First-principles data

HSE06@PBE gives orthorhombic ordered W0.75Mo0.25Te2 [Pmm2, No. 25] a calculated bandgap of 1.16 eV.
PBE+D3(BJ) gives AlB3N3P [Cm] (remark: doubtful: it includes the strain energy of another functional's geometry) a ΔH_f of -0.68 eV per atom.
PBEsol+D3(BJ) predicts that cubic Cl3CsPb has a ΔH_f of -1.76 eV per atom.
PBEsol predicts that rhombohedral Cl4InLi [R-3m, No. 166] (at 4 GPa) has a cell length a of 4.824 Å, a lattice parameter c of 18.02 Å, a D_calc of 3.616 g cm⁻³, a mean NN distance of 2.400 Å, a shortest Cl–neighbor distance in the first coordination shell of 2.347 Å and a maximum distance from Cl to its first-shell neighbors of 2.453 Å.